Simulation summary

At the RPA@PBEsol level, Ti$_4$CuHg$_3$ (I4/mmm, #139) (remark: doubtful: it includes the strain energy of another functional's geometry) shows a mixing enthalpy with respect to P4/mmm TiHg and P4/mmm TiCu of 33.20 meV/atom.